Q: What does vdW-DF3-opt1 give for cesium thallium yttrium selenide (CsTlY2Se4) [P-6m2, no. 187]?
A: The volume is 29.6 Å³ per atom.